Simulation summary

According to r²SCAN+rVV10 with HSE06 band edges, interstitial nickel (Ni(i)) in In1 P1 (remark: a lower state may be missing) has a maximum stable charge state of 1 e and a lowest charge state that is stable of 0.00 e.
According to rev-vdW-DF2, COOH* → CO2* + H* on Cu(111) (remark: not checked against measurements) has a surface reaction energy ΔE, each adsorbate in its own cell of -0.50 eV.
According to transition-state theory on rev-vdW-DF2//r²SCAN+rVV10, the reaction C-H* + RuO4 → C-(RuO4·H)* at a full inhibitor layer of octylphosphonic acid (bound by OctPO3H2 + OH* → PC8H18O3* + H2O; 0.7 per nm²) on SiOCH model surface of methylated a-SiO2 (2.8 Si-CH3/nm², 1.4 OH/nm²) (A = 1.45 nm², P = 10 Pa) (remark: not checked against measurements; an unconfirmed saddle; one patch of a glass that a learned potential made; the slab may have a lower form; with estimated vibrations) has a log10 of the net turnover frequency in s⁻¹ at 150 °C, neglecting competing reactions of -9.4, a log10 of the net turnover frequency in s⁻¹ at 250 °C, neglecting competing reactions of -7.7 and a log10 of the net turnover frequency in s⁻¹ at 350 °C, neglecting competing reactions of -8.0.
According to one-shot HSE06 on r²SCAN+rVV10 orbitals and geometries, an isolated slab with 6 metal-atom layers built from bulk ferroelectric Pca21 ZrO2 in the (101) orientation ([001] polar axis, 1×2 in-plane supercell, 1 extra O²⁻ on the positive surface and 1 missing from the negative surface per 74 Å²) (remark: not checked against measurements; the k-mesh can miss a band edge) has an electron affinity from the bulk CBM at the positive polar surface of 2.00 eV and an electron affinity (EA) based on the bulk conduction band edge, on the face with negative polarisation charge of 1.71 eV.
At the r²SCAN+rVV10 level, layered hexagonal (held flat) GaN with Y on 8.33% of the cation sites (clamped to the wurtzite phase's (0001) plane at -3% biaxial strain, one quasi-random Ga44Y4N48 cell) shows an effective coordination number of gallium of 3.2, a mean bond length of gallium atoms of 1.851 Å, an effective coordination number of yttrium of 4.2, a mean bond length of yttrium atoms of 2.219 Å, an effective coordination number of nitrogen of 3.0 and a mean bond length of nitrogen atoms of 1.854 Å.
At the GGA-PBEsol level, (La, Al) co-substituted perovskite SrTiO3 (1 La on Sr sites and 1 Al on Ti sites per 4 formula units) (most stable candidate in the search, (001) layer of P1 symmetry locked in plane to the SrRuO3 lattice) (remark: not checked against measurements; for one orientation of the dopants) shows a ΔE_strain relative to the unstrained structure of 18.1 meV per formula unit, an average in-plane normal stress (positive in tension) of 3.6 GPa and an epitaxial strain (biaxial, positive if tensile) of 1.04 %.
According to GGA-PBEsol, the band of the Si-H stretch of SiH bonded to three Si (2 modes per cell) at the reacting site before the step SiH2CH3* → SiH* + CH4(g) (at two bonded surface atoms (Si-SiH2CH3 and Si-H)) on otherwise H-terminated Si(110) (in-plane cell area of 1.3 nm²) (remark: not checked against measurements) has an IR intensity per cell from the dynamic dipole normal to the surface of 11 km/mol.
According to HSE06 (partly with r²SCAN force constants) + T-matrix and Boltzmann transport, a substitutional fluorine atom (F(C)) in cubic diamond (C) (charge state -1, 2 unpaired electrons, free-carrier scattering neglected, defect concentration 1 × 10²⁰ cm⁻³) (remark: the same calculation in r2SCAN missed its lab check on dopants that give free carriers; leaves out scattering by the defect's spin or reorientation; from a small supercell, whose images affect the defect strongly) has a κ_lat(200 K) of 1280 W/m·K, a κ_lat(400 K) of 541 W/m·K and a κ_lat(600 K) of 457 W/m·K.
At the r²SCAN level, an O atom (bonded to 4 In; 3.64 Å from the defect) at an O vacancy (charge +2; the missing O was bonded to 1 In, 1 Ga and 1 Zn; nearest metals In at 2.1 Å, Ga at 2.3 Å, Zn at 2.4 Å, In at 3.0 Å and In at 3.4 Å) in InGaZnO4 in the amorphous state (remark: not checked against measurements; a learned potential made the glass; without the cell's charged background, about 0.2 eV higher per unit of positive charge; with the core hole its sign may differ) shows an initial-state ΔBE(O 1s) vs. the O mean in the defect-free film of 0.52 eV and an initial-state chemical shift of the O 1s XPS binding energy from the same atom's defect-free value of 0.10 eV.
At the GGA-PBEsol level, w-AlN:Lu with Lu at 16.7% of cation sites (zero pressure, one Al40Lu8N48 SQS) shows a c-axis longitudinal acoustic velocity with piezoelectric stiffening of 7.92 km/s.
According to r²SCAN ΔSCF on r²SCAN+rVV10 geometries, a surface Hf atom (bonded to 6 O; 3.3 Å below the surface's top heavy atom; one of 4 alike) of amorphous HfO2 surface with OH at an areal density of 6.7 nm⁻² (remark: its lab check passed, but had no case like this; one small patch, and a learned potential made the glass; less sure for a transition metal in a compound) has an E_B(Hf 4f7/2) − E_B(substrate Hf 4f7/2) of 0.26 eV, an initial-state component of the Hf 4f7/2 binding energy shift with respect to the substrate line of 0.13 eV and a core-hole screening contribution to the Hf 4f7/2 BE shift relative to the substrate signal of 0.13 eV.
At the r²SCAN on HSE06 geometries level, a ruthenium-for-zinc substitution (Ru(Zn)) in O1 Zn1 (charge +1, spin 5/2, about C3v symmetry, nucleus: Ru with 4 O at 2.04 to 2.05 Å, part of the defect and with the most spin) shows a spin density integrated over the atom's Voronoi cell of 3.669 electrons.
According to B2GP-PLYP-D3(BJ)//ωB97X-D3(BJ), the gas-phase dissociation HfCp2(NH2) → HfCp2 + NH2 (remark: not checked against measurements; a ground state's spin is unsure) has a bond strength (BDE, 0 K) of 4.61 eV.
At the B2GP-PLYP-D3(BJ)//ωB97X-D3(BJ) level, the gas-phase ion-pair formation e⁻ + Hf(NMe2)2(NEtMe) → Hf(NMe2)2⁻ + NEtMe⁺ (rearranged) + e⁻ (remark: not checked against measurements) shows a thermochemical threshold at 0 K of 9.00 eV.
At the HSE06 on r²SCAN geometries level, the three-layer twin on (111) in As1 In1 in #216 (for the two interfaces together) (remark: the cell has little or no gap) shows an electron potential energy discontinuity at the fault, positive if higher on the cation-face side of 0.027 eV.
According to RPBE on rescaled rev-vdW-DF2 geometries, the Si-terminated C54-TiSi2(111) surface with one Si atom at 0.6 Å depth replaced by Ag (lattice constants ordered a < b < c) (remark: the same calculation in rev-vdW-DF2 missed its lab check on pure metals; the clean surface is partly reconstructed; metastable, as a structure with a displaced host atom lies lower) has a substitutional energy of Ag at the Si site (μ_Ag and μ_Si from the pure solids) of 0.87 eV and a seg. energy (ref. like site at depth 4.4 Å, negative favors this site) of -1.07 eV.